* TiHfBa₂O₆ [P4/mmm], at 8 GPa: PBE calculated band gap 2.45 eV [measured: BaHf0.5Ti0.5O3 (alloy, amorphous): optical gap = 4.6 eV (film, spectroscopic ellipsometry)]
* ordered Mg₀.₅Zn₀.₅O [P3m1], P3m1-ordered, unlike-pair fraction 33%: rigid-ion Morse (force field) atomic volume 11.8 Å³/atom
* Sn₂Cu₃Co₃ [Pmm2]: PBEsol longest Co bond length in the first coordination shell 2.792 Å
* B2 AgMg: PBE electronic DOS in a window of about ±0.2 eV centered on the Fermi energy 0.294 states/eV per atom, average vF 12.80 10⁵ m/s, Drude plasma energy ħω_p averaged over directions 8.398 eV, mean ρ0 × λ over crystal directions 9.325 10⁻¹⁶ Ω m²
* PbRuO3 [I4/mcm]: AM05 (remark: doubtful: it includes the strain energy of another functional's geometry) formation energy per atom -1.01 eV per atom
* PtGeNi₂Si₄ [Pm], at the lattice parameters of PtPdNi₂Si₄: PBEsol electronic DOS in a window of about ±0.2 eV centered on the Fermi energy 0.443 states/eV per atom
* InGa3Al2P2As4 [P1], P1 order with 36% unlike pairs: PET-OMAD-S (machine-learned potential) configurational energy relative to the ordered P1 structure containing 50% unlike pairs 1.333 meV/atom
* Ru₃MoZr₂Si₃ [Amm2], under uniaxial strain of -1% in the [100] direction: PBE calculated band gap 0.00 eV
* CoMnF₄ [Cmm2], under uniaxial strain of +0.8% in the [010] direction: PBE (remark: doubtful) hole eff. mass (directional harmonic avg.) 6.851 m_e
* CuNa₂LiSe₂ [P-6m2], +0.5% biaxial strain parallel to (0001): PBEsol (remark: without LO-TO splitting) top zone-centre optical mode 453 cm-1
* ReMo₂TiTe₈ [P-6m2]: rev-vdW-DF2 electronic DOS in a window of about ±0.4 eV centered on the Fermi energy 0.424 states/eV per atom
* SnZn₂Se₂Te [I4/mmm], at the lattice parameters of Cd₂SnSe₂Te: PBE electronic DOS in a window of about ±0.2 eV centered on the Fermi energy 0.257 states/eV per atom
* Ga₃As₂Sb [F222], ordered, space group Imm2: PET-OMat-S (machine-learned potential) energy relative to the ordered I-4m2 structure 0.000 meV/atom
* HMnO₂ [Pnma]: LDA magnetization M 0.00 μB per atom
* AlGa₂N₃ [Immm], under uniaxial strain of -0.5% in the [001] direction: PBEsol hole eff. mass (directional harmonic avg.) 0.580 m_e, elastic strain energy 0.386 meV/atom, uniaxial stress (tension positive) -2.197 GPa
* Zr₂SSeTe₂ [P3m1]: PBE (remark: doubtful: it includes the strain energy of another functional's geometry) formation energy per atom -1.16 eV per atom
* ZnHgOS [P3m1]: PBEsol formation energy per atom -0.48 eV per atom
* ordered Ta₀.₅Nb₀.₅O₂ [Cmmm], at 3 GPa: PBE atomic volume 12.0 Å³/atom
* AgCu5Pb2 [Amm2]: RPBE electronic DOS in a window of about ±0.2 eV centered on the Fermi energy 0.305 states/eV per atom
* zinc-blende NaCl: GW (G0W0@PBE) calculated band gap 7.98 eV [measured: NaCl (Fm-3m): band gap = 8.77 eV (direct)]
* FeNi₂Si [Fm-3m], at the lattice parameters of Ru₂FeSi: r2SCAN lowest zone-centre optic mode frequency (negative when imaginary) 89.74 cm-1
* HfGeO₄ [P-42₁m]: revTPSS calculated min. direct gap 2.477 eV
* GdNiBi [F-43m]: r2SCAN Voigt–Reuss–Hill shear modulus 51.21 GPa, modulus of elasticity (Hill average) 127.4 GPa, elastic stiffness coefficient c11 176.5 GPa, elastic stiffness coefficient c12 36.24 GPa, elastic stiffness coefficient c44 41.40 GPa, maximum spin magnetic moment on a single atom 6.841 μB
* Ca₃P₂As₄Cl₄ [P3m1]: rev-vdW-DF2 atomic volume 23.7 Å³/atom